Computed values

We ran r2SCAN+rVV10 on the band of the symmetric N-H stretch of weakly hydrogen-bonded NH2 bonded to Hf and Si (one mode per cell) at the reacting site after the step N-H* + Hf(OMe)4 → N-Hf(OMe)3* + MeOH on β-Si3N4(0001) (NH2: 6.0 nm⁻², NH: 6.0 nm⁻²) (cell area 1.5 nm²) (remark: the product may have lower forms) and found that its mean length of the stretching bonds is 1.013 Å, its Cartesian force constant between the bond's two atoms (along the bond) is 41.3 eV/Å² and its hydrogen-bond length from H to N is 2.30 Å.
We ran r2SCAN meta-GGA on a Zn atom (with a share of the trapped electrons; neighbours O at 1.99, 2.06 and 2.14 Å; nearest metal Zn at 2.50 Å; 1.78 Å from the defect) at an O vacancy (charge 0; the missing O was bonded to 1 In, 1 Ga and 2 Zn; nearest metals Zn at 1.6 Å, Ga at 1.8 Å, Zn at 1.8 Å, In at 2.9 Å and Zn at 3.4 Å) in amorphous In-Ga-Zn-O (In:Ga:Zn = 2:1:2) (remark: such values missed their lab check; a learned potential made the glass) and found that its quadrupole coupling C_Q of ⁶⁷Zn is 20.7 MHz and its field-gradient asymmetry η is 0.39.
We ran r2SCAN+rVV10//rev-vdW-DF2 on the reaction RuF3* → RuF2* + F* on Ru(0001) (remark: the same calculation in rev-vdW-DF2 missed its lab check) and found that its activation barrier from the adsorbed reactant is 0.49 eV.
When Zn at an interstitial site (Zn_{i}) in 2H-MoSe2 is calculated with DD-RSH-CAM (remark: a lower state may be missing; this method missed its lab check on levels), the zero phonon line (hole capture at charge 0) is 0.81 eV, the relaxation energy (hole capture at charge 0) is 0.02 eV, the emission peak if radiative (hole capture at charge 0) is 0.78 eV and the emission width at 300 K (hole capture at charge 0) is 0.08 eV.
When 4H-SiC(0001), with one H on each top Si atom, after adsorbing 3.1 HCl per nm² (0.98 nm² surface cell) is calculated with r2SCAN+rVV10 (remark: a rebuilt layer, which a real surface needn't reach; on the hexagonally stacked one of this polytype's two terraces), the number of broken back bonds in the cell is 3.
When gaseous CF2BrCF2Br (name: 1,2-dibromotetrafluoroethane) is calculated with ωB97M-V//ωB97X-D3(BJ), the Br 4p share of the orbital emptied by vertical ionization is 96 % and the root-mean-square radius of the orbital emptied by vertical ionization is 2.6 Å.
We ran CCSD(T)//ωB97X-D3(BJ) on the WSCl + Cl channel of gas-phase WSCl2 dissociation (remark: not checked against measurements; a ground state's spin is unsure) and found that its bond dissociation energy at 0 K is 4.46 eV.
We ran PBEsol + defect scattering theory on off-center N on Si's site in CaSi in Cmcm (remark: not checked against measurements) and found that its residual resistivity in the dilute limit (averaged over directions) is 44.4 μΩ cm per at.%.
When the gas-phase reaction ReCp(vtms)(CO)2 → ReCp(vtms)(CO) + CO (vtms: vinyltrimethylsilane) is calculated with ωB97M-V//PBE0-D3(BJ) (remark: not checked against measurements), the bond dissociation enthalpy at 298 K is 204.3 kJ/mol, the Gibbs energy of reaction at 298 K and 1 bar is 163 kJ/mol, the Gibbs energy of reaction at 500 K and 1 bar is 133 kJ/mol and the Gibbs energy of reaction at 700 K and 1 bar is 103 kJ/mol.
We ran r2SCAN with HSE06 band edges on Ru replacing Hf (Ru_{Hf}) in o-HfO2 in #29 (under the most favourable growth conditions for the dopant, Δμ_Ru = 0 eV and Δμ_Hf = -7.76 eV relative to the elemental phases) (remark: not converged with the cell's size; not checked against measurements) and found that its formation energy with Fermi level at valence band top (charge +4) is -1.92 eV.
We ran RPBE on B replacing N (B_{N}) in θ-TaN in #187 (remark: not checked against measurements) and found that its lowest principal value of the elastic dipole (positive if it expands the crystal) is 5.4 eV, its middle principal value of the elastic dipole (positive if it expands the crystal) is 8.5 eV and its highest principal value of the elastic dipole (positive if it expands the crystal) is 8.5 eV.
We ran HSE06 ΔSCF on r2SCAN geometries on an In atom (with a share of the trapped electrons; neighbours O at 2.07, 2.13 and 2.32 Å; nearest metal In at 2.99 Å; 2.37 Å from the defect) at an O vacancy holding one H (charge -1; as H on metal; the missing O was bonded to 3 In; nearest metals In at 2.1 Å, In at 2.4 Å, In at 2.5 Å, In at 3.2 Å and In at 3.6 Å) in non-crystalline In2O3 (remark: not checked against measurements; a learned potential made the glass; it may ionize in a larger cell; metals trap two of the electrons, and in HSE06 such forms are almost never as stable as charge +1; includes a lasting rearrangement of the glass; without the cell's charged background, about 0.2 eV higher per unit of positive charge) and found that its core-level In 3d binding-energy shift (relative to its element's mean in the defect-free film) is -0.68 eV.
We ran RPBE on r2SCAN+rVV10 geometries on one Sr atom on free-standing monolayer 1H-MoS2 with one Mo vacancy (remark: the same calculation in r2SCAN+rVV10 missed its lab check) and found that its binding energy (at its deepest site, against the free atom, positive if bound) is 4.10 eV, its energy relative to the free atom (at the transition state for passing through) is -3.00 eV, its energy relative to an adatom on the pristine sheet (at its deepest site) is -3.56 eV and its energy relative to an adatom on the pristine sheet (at the transition state for passing through) is -2.45 eV.
We ran ωB97X-D3(BJ) on the gas-phase reaction RuO4 + B(OH)(OSiH3)2 → RuO3(OB(OSiH3)2)(OH) (second reactant: a molecular model of boron's hydroxyl; surface modeled: silica) (remark: a species has a lower, rearranged form) and found that its H-O distance (broken bond, in the product) is 1.97 Å, its H-O Mayer bond order (broken bond, in the product) is 0.00, its Ru-O distance (new bond in the product) is 1.99 Å, its Ru-O Mayer bond order (new bond in the product) is 0.66, its H-O distance (new bond in the product) is 0.97 Å and its H-O Mayer bond order (new bond in the product) is 0.93.
We ran r2SCAN-D4//ωB97X-D3(BJ) on dissociative ionization of gaseous Rh(CO)4 by electron impact to give Rh(CO)3 + CO⁺ + 2 e⁻ (remark: not checked against measurements) and found that its thermochemical threshold energy at 0 K is 15.03 eV.
We ran r2SCAN-D4//ωB97X-D3(BJ) on the gas-phase dissociative ionization e⁻ + AsHEt → AsH⁺ + C2H5 + 2 e⁻ (remark: not checked against measurements) and found that its thermochemical threshold energy at 0 K is 12.03 eV.